| compound | theory | remark | static dielectric constant ε0 |
|---|---|---|---|
| amorphous In64Ge23Sn13 oxide | r²SCAN | a learned potential made the glass | 13.9 |